Calculated properties

| Formula | Symmetry | Functional | Tuned share of exact exchange at short range [%] | Spread of the Wannier function that it's tuned on [Å²] |
|---|---|---|---|---|
| Br6 Cs2 Hg1 Pd1 | I4/mmm, #139 | an optimally tuned hybrid (PBE-based) | 21.3 | 2.42 |